First-principles data

| Compound | Space group | Case | Method | Remark | Result |
|---|---|---|---|---|---|
| 3C-SiC | F-43m | Au on Si's site, 3C polytype, charge 0, spin 3/2, about Td symmetry, nucleus: C with 4 Si at 1.88 to 1.89 Å, 4.78 Å from the atom with the most spin, mean of 12 alike | DD-PBE0 on HSE06 geometries | - | ¹³C isotropic hyperfine parameter a_iso 5.21 MHz; dipolar part of the ¹³C hyperfine interaction, (A∥ − A_iso)/2 1.34 MHz; net unpaired spin inside the atomic Voronoi polyhedron 0.035 electrons |
| C (carbon) | Fd3̄m | O-Mg pair (O_C–Mg_C), charge +1, spin 3/2, about Cs symmetry, nucleus: C with 3 C at 1.50 to 1.51 Å and 1 Mg at 2.04 Å, 4.27 Å from the atom with the most spin | r²SCAN on HSE06 geometries | the ground state is unsure; in a test radical the isotropic part was over 25% off the all-electron value | ¹³C isotropic hyperfine parameter a_iso 39.0 MHz; dipolar part of the ¹³C hyperfine interaction, (A∥ − A_iso)/2 13.8 MHz |